DFT results

r²SCAN run on MoFeSi (Pnma) (remark: the crystal is unstable) finished: exothermicity of reaction with solid S = 1.36 eV per S atom